gaseous Al(C2H5)3 (10 Pa partial pressure, N₂ buffer gas at 100 Pa) was studied in ωB97M-V//PBE0-D3(BJ) (remark: not checked against measurements), where its lg of the equilibrium fraction of formula units occurring as monomers at 100 °C equals 0.0, its lg of the equilibrium fraction of formula units occurring as monomers at 200 °C equals 0.0, its lg of the equilibrium fraction of formula units occurring as monomers at 300 °C equals 0.0 and its lg of the equilibrium fraction of formula units occurring as monomers at 400 °C equals 0.0.